First-principles data

trigonal Al5InAs3P3 (space group No. 156) by MACE-MPA-0 (machine-learned potential) → Voigt–Reuss–Hill shear modulus 34.92 GPa, modulus of elasticity (Hill average) 91.69 GPa, second-order elastic constant C11 139.9 GPa, second-order elastic constant C12 58.67 GPa, second-order elastic constant C13 47.35 GPa, second-order elastic constant C33 148.5 GPa
Cu2ZnSiS3Te (space group Cc) by PET-OMat-S (machine-learned potential) → Voigt–Reuss–Hill shear modulus 27.36 GPa, modulus of elasticity (Hill average) 71.90 GPa, highest zone-center phonon frequency of the computed cell 451.9 cm⁻¹, ΔE relative to the Cm ordered structure (50% unlike pairs) 22.07 meV/atom, isotropic Poisson ratio (VRH) 0.314, v_L (polycrystal) 4.728 km/s
tetragonal Pb4SnSeTe4 (space group No. 139) by PET-MAD-S 1.6 (machine-learned potential) → Voigt–Reuss–Hill shear modulus 20.81 GPa, modulus of elasticity (Hill average) 53.19 GPa, second-order elastic constant C11 66.76 GPa, second-order elastic constant C12 45.84 GPa, second-order elastic constant C13 6.68 GPa, second-order elastic constant C33 108.0 GPa
triclinic AuNaI6 (space group No. 2) by DFT (r2SCAN) → Voigt–Reuss–Hill shear modulus 3.46 GPa, modulus of elasticity (Hill average) 8.83 GPa, isotropic Poisson ratio (VRH) 0.276, v_L (polycrystal) 1.575 km/s, speed of sound (shear waves, polycrystal) 0.876 km/s
MnNiSe2O8 (space group P-3m1) by DFT (PBEsol) (remark: not the ground state) → Voigt–Reuss–Hill shear modulus 29.72 GPa, modulus of elasticity (Hill average) 80.80 GPa, second-order elastic constant C11 181.5 GPa, second-order elastic constant C12 91.36 GPa, second-order elastic constant C13 66.65 GPa, second-order elastic constant C33 101.8 GPa
tetragonal Pd2Rh4Sc2B (space group No. 139) by MACE-MPA-0 (machine-learned potential) → Voigt–Reuss–Hill shear modulus 65.65 GPa, modulus of elasticity (Hill average) 174.9 GPa, second-order elastic constant C11 278.2 GPa, second-order elastic constant C12 110.0 GPa, second-order elastic constant C13 137.4 GPa, second-order elastic constant C33 236.4 GPa
Ti2Sn3S6Se4 (space group P3m1) by PET-OMat-S+D3(BJ) (machine-learned potential) → Voigt–Reuss–Hill shear modulus 21.29 GPa, modulus of elasticity (Hill average) 53.85 GPa, second-order elastic constant C11 117.1 GPa, second-order elastic constant C12 35.87 GPa, second-order elastic constant C13 16.38 GPa, second-order elastic constant C33 35.83 GPa
rhombohedral NiPtSr2O6 (space group No. 148) by PET-OMat-S (machine-learned potential) → Voigt–Reuss–Hill shear modulus 45.72 GPa, modulus of elasticity (Hill average) 122.2 GPa, second-order elastic constant C11 199.2 GPa, second-order elastic constant C12 107.0 GPa, second-order elastic constant C13 82.32 GPa, second-order elastic constant C33 186.7 GPa
hexagonal PbZr4C2Se (space group No. 187), in the unit cell of Zr4SnC2Se by MACE-MPA-0 (machine-learned potential) → Voigt–Reuss–Hill shear modulus 79.93 GPa, modulus of elasticity (Hill average) 204.2 GPa, second-order elastic constant C11 260.0 GPa, second-order elastic constant C12 96.59 GPa, second-order elastic constant C13 102.3 GPa, second-order elastic constant C33 254.9 GPa
tetragonal Ir9MnV2 (space group No. 123) by SevenNet-0 (machine-learned potential) (remark: not the ground state) → Voigt–Reuss–Hill shear modulus 81.84 GPa, modulus of elasticity (Hill average) 221.5 GPa, second-order elastic constant C11 327.7 GPa, second-order elastic constant C12 217.9 GPa, second-order elastic constant C13 215.4 GPa, second-order elastic constant C33 309.0 GPa
monoclinic PtMnO4 (space group No. 12) by BEEF-vdW → Voigt–Reuss–Hill shear modulus 34.49 GPa, modulus of elasticity (Hill average) 85.85 GPa, largest single-site spin moment (m_max) 2.922 μB, isotropic Poisson ratio (VRH) 0.244
Cr3GaN (space group Cmcm), on the lattice of Ti3GaN by MACE-MPA-0 (machine-learned potential) → Voigt–Reuss–Hill shear modulus 44.28 GPa, modulus of elasticity (Hill average) 104.2 GPa, isotropic Poisson ratio (VRH) 0.177, v_L (polycrystal) 4.423 km/s, speed of sound (shear waves, polycrystal) 2.772 km/s, Debye temperature from elastic wave velocities 378.8 K
RuCo2Ni2Al5 (space group R3m) by PET-OMat-S (machine-learned potential) → Voigt–Reuss–Hill shear modulus 69.25 GPa, modulus of elasticity (Hill average) 183.0 GPa, second-order elastic constant C11 303.0 GPa, second-order elastic constant C12 117.4 GPa, second-order elastic constant C13 89.39 GPa, second-order elastic constant C33 335.9 GPa
Os4Pt5 (space group I4/mmm) by PET-OMat-S (machine-learned potential) → Voigt–Reuss–Hill shear modulus 130.2 GPa, modulus of elasticity (Hill average) 338.4 GPa, second-order elastic constant C11 441.5 GPa, second-order elastic constant C12 177.4 GPa, second-order elastic constant C13 217.7 GPa, second-order elastic constant C33 431.2 GPa
orthorhombic CuAlBaS3 (space group No. 63) by MACE-MPA-0 (machine-learned potential) → Voigt–Reuss–Hill shear modulus 28.40 GPa, modulus of elasticity (Hill average) 72.89 GPa, isotropic Poisson ratio (VRH) 0.283, v_L (polycrystal) 4.657 km/s, speed of sound (shear waves, polycrystal) 2.560 km/s, Debye temperature from elastic wave velocities 309.4 K
BaSr2O3 (space group C2/m) by DFT (PBEsol) → Voigt–Reuss–Hill shear modulus 49.42 GPa, modulus of elasticity (Hill average) 124.6 GPa, highest zone-center phonon frequency of the computed cell 412.4 cm⁻¹, energy relative to the ordered Immm structure -1.805 meV/atom, isotropic Poisson ratio (VRH) 0.261, v_L (polycrystal) 5.259 km/s